{"compound": "NH2/NH-terminated amorphous Si3N4 (4.3 NH2/nm², 4.3 NH/nm²)", "system": "reaction [C2H3O2]* + MoF6 → F* + [C2H3O2]MoF5 at a full inhibitor layer of acetic acid (bound by AcOH + NH2* → C2H3O2* + NH3; 4.3 per nm²), 1.16 nm² cell", "method": "HSE06-D3(BJ)//r2SCAN+rVV10", "remark": "not checked against measurements; from a constrained structure, not a true saddle; its edge-sharing tetrahedra may be unusually reactive; its electronic state is in doubt; one patch of a glass that a learned potential made; the slab has a lower form", "activation barrier from the adsorbed state [eV]": 1.15}
{"compound": "amorphous SiO2 with 4.1 Si-CH3 per nm²", "system": "etch step (*O)3Si(CH3) + HF(g) + NH3(g) → (*O)3SiF + CH4(g) + NH3(g) (HF replacing CH3, with NH3 as the proton's relay), at the Si that starts bonded to O at 1.62, O at 1.64, O at 1.67 and C at 1.85 Å, whose 1.85 Å bond breaks, 1.45 nm² cell", "method": "RPBE//r2SCAN+rVV10", "remark": "r2SCAN+rVV10 missed its lab check on barriers; a lower path may exist; may include the release of crowding strain; one patch of a glass that a learned potential made; one site of one small amorphous model", "activation energy from the adsorbed state [eV]": 2.40, "TS energy relative to isolated reactants [eV]": 1.86, "transition-state energy relative to the adsorbed products [eV]": 3.47}
{"compound": "Si(100)-(2×1), with one H on each dimer atom", "system": "reaction Si-H* + Hacac → Si-acac* + H2 (Hacac = acetylacetone (enol)), 1.18 nm² cell", "method": "rev-vdW-DF2//r2SCAN+rVV10", "remark": "r2SCAN+rVV10 missed its lab check on barriers; a higher saddle may lie on the way", "activation barrier from the adsorbed state [eV]": 1.25, "E_TS relative to the separated reactants [eV]": 0.89}
{"compound": "hydroxylated α-Al2O3(0001), with 5.1 terminal OH and 5.1 bridging OH per nm²", "system": "etch step *Al + *OH + HF(g) → *Al-F + H2O(g) (HF turning OH into H2O), 1.37 nm² cell", "method": "RPBE//r2SCAN+rVV10", "remark": "not checked against measurements", "activation energy from the adsorbed state [eV]": 0.24, "transition state energy with respect to the separated reactants [eV]": -0.22, "E_TS − E_products(ads) [eV]": 0.62, "overall energy barrier, desorption included (largest energy rise from any state to any later state) [eV]": 0.28}
{"compound": "hydroxylated HfO2 (monoclinic) (-111), 2.3 terminal + 2.3 bridging OH/nm^2", "system": "reaction (O)2HfCl2* + H2O → (O)2HfCl(OH)* + HCl (co-reactant's ligand exchange; following O-H* + HfCl4 → O-HfCl3* + HCl and then O-H* + O-HfCl3* → (O)2HfCl2* + HCl; the grafted Hf is bonded to two O of the surface), 1.31 nm² cell", "method": "r2SCAN+rVV10", "remark": "this method missed its lab check on barriers; a higher saddle may lie on the way; the products lie above the transition state; the reference surface relaxed to a lower form; the saddle covers only part of the step", "activation energy from the adsorbed state [eV]": 1.46, "E_TS relative to separated reactants [eV]": -0.13, "overall activation energy, largest rise from any state to a later one, with desorption included [eV]": 2.04}
{"compound": "Mo(110) (clean surface)", "system": "reaction thiophene → C4H4S* (with its ring open), 1.12 nm² cell", "method": "optB88-vdW//r2SCAN+rVV10", "remark": "r2SCAN+rVV10 missed its lab check on barriers; the saddle may be that of another motion", "activation barrier from the adsorbed state [eV]": 0.02, "E_TS relative to the separated reactants [eV]": -2.45}
{"compound": "(100)-(2×1) Si0.5Ge0.5 with one H on each dimer atom", "system": "etch step (*Si)GeF3 + HF(g) + H2O(g) → *SiH + GeF4(g) + H2O(g) (HF breaking the last Ge-Si back bond, with H2O as the proton's relay; once the site has reacted with 2 HF), at a site where one Ge atom starts bonded to F at 1.72, F at 1.74, F at 1.74, Si at 2.39 Å, 1.22 nm² cell", "method": "r2SCAN+rVV10", "remark": "this method missed its lab check on barriers; one random arrangement of the alloy", "activation energy from the adsorbed state [eV]": 1.94, "transition state energy with respect to the separated reactants [eV]": 1.04, "E_TS − E_products(ads) [eV]": 0.95}
{"compound": "Cu2O(100) with a bridging OH density of 5.6 nm⁻², as a model of the native oxide on Cu", "system": "reaction C2H3O2* + H2O → AcOH + OH* at a full inhibitor layer of acetic acid (bound by AcOH + OH* → C2H3O2* + H2O; 5.6 per nm²), 1.43 nm² cell", "method": "r2SCAN+rVV10", "remark": "this method missed its lab check on layers' densities and losses; the reference surface relaxed to a lower form; the top comes before the co-reactant splits", "activation barrier from the adsorbed state [eV]": 0.81, "E_TS relative to the separated reactants [eV]": 0.33}
{"compound": "GaN (0001) face covered with adsorbed hydrogen", "system": "reaction CH3(g) + H* → CH4(g) (abstraction by a radical) at a surface Ga atom, H on three top atoms in four, 1.05 nm² cell", "method": "r2SCAN+rVV10", "remark": "this method missed its lab check on barriers", "activation energy from the adsorbed state [eV]": 0.82, "E_TS relative to separated reactants [eV]": -0.07, "barrier for the back reaction of the adsorbed products [eV]": 1.39}
{"compound": "non-crystalline HfF4", "system": "ligand transfer F* + Si(CH3)4 → CH3* + SiF(CH3)3, which hands CH3 to a top Hf atom (originally bonded to 6 F), 1.39 nm² cell", "method": "RPBE//r2SCAN+rVV10", "remark": "r2SCAN+rVV10 missed its lab check on barriers; one site of one small amorphous model; the barrier may be largely the molecule's release from another site", "activation energy from the adsorbed state [eV]": 1.63, "transition state energy with respect to the separated reactants [eV]": 1.96, "E_TS − E_products(ads) [eV]": 1.02, "overall energy barrier, desorption included (largest energy rise from any state to any later state) [eV]": 1.96}
{"compound": "amorphous TiO2 with 4.1 OH per nm², carrying the product of O-H* + MoO2Cl2 → O-MoO2Cl* + HCl", "system": "reaction MoO2Cl* + H2 → MoHO2* + HCl, 1.46 nm² cell", "method": "ωB97M-V//r2SCAN+rVV10", "remark": "not checked against measurements; one patch of a glass that a learned potential made; the precursor's own reaction is doubtful", "activation barrier from the adsorbed state [eV]": 1.41, "E_TS relative to the separated reactants [eV]": 1.35, "ΔE_r for forming the adsorbed products from the non-interacting reactants [eV]": 0.57, "energy of the separated products relative to the separated reactants [eV]": 0.95, "energy cost of desorbing the volatile by-product [eV]": 0.38}
{"compound": "4H-SiC(000-1) with bilayer-height steps and H termination away from the reaction site", "system": "reaction C3H8(g) → CH(CH3)2* + H* (dissociative adsorption) at two neighbouring atoms of a step's edge (bare Si and bare Si), 2.62 nm² cell", "method": "RPBE//r2SCAN+rVV10", "remark": "r2SCAN+rVV10 missed its lab check on barriers; a spin crossing wasn't calculated; a structure isn't fully relaxed; its electronic state is in doubt", "activation energy from the adsorbed state [eV]": 1.30, "E_TS relative to separated reactants [eV]": 1.47, "maximum uphill energy along the reaction pathway, from any state to any later one [eV]": 1.47}
{"compound": "W(110) with 3.5 Cl/nm² on the terrace", "system": "etch step *WCl + *Cl → WCl2(g) (the W is an adatom, and takes Cl from the terrace), 1.13 nm² cell", "method": "rev-vdW-DF2//r2SCAN+rVV10", "remark": "not checked against measurements", "E_a [eV]": 0.61, "E_TS − E_products(ads) [eV]": 0.69}
{"compound": "hydrogenated amorphous silicon, with 10% H (modelled as H12Si108)", "system": "reaction Si-H + H2 → Si-H + H2 of one molecule with one Si-H bond, at the bond with the lowest transition state found", "method": "r2SCAN+rVV10", "remark": "barely checked against measurements; a learned potential made the glass; probably about 0.2 eV too low, to judge by coupled cluster on molecules; a higher saddle may lie on the way", "E_act with respect to the molecule's most favorable state next to the bond [eV]": 2.02}
{"compound": "bare wurtzite ZnO(10-10)", "system": "reaction MoO2Cl* → MoO2* + Cl* (further dissociation; following MoO2Cl2 → MoO2Cl* + Cl*; the grafted Mo is bonded to two O of the surface), 1.34 nm² cell", "method": "HSE06-D3(BJ)//r2SCAN+rVV10", "remark": "not checked against measurements", "E_a [eV]": 0.31, "reverse activation energy [eV]": 0.21}
{"compound": "clean Ge(111)-2×2 with adatoms", "system": "reaction SiHCl3(g) → SiHCl2* + Cl* (dissociative adsorption; SiHCl2 goes to the Ge adatom and Cl to the Ge rest atom) at an adatom and the nearest rest atom (bare Ge and bare Ge), 1.66 nm² cell", "method": "r2SCAN+rVV10", "remark": "this method missed its lab check on barriers", "activation energy from the adsorbed state [eV]": 1.27, "E_TS relative to separated reactants [eV]": 0.81, "reverse activation energy [eV]": 1.62, "maximum uphill energy along the reaction pathway, from any state to any later one [eV]": 1.27}